Calculated properties

## La₂SbH₃ in P-3m1, (01-11) face
DFT (r2SCAN) results
specific surface energy: 0.56 J/m^2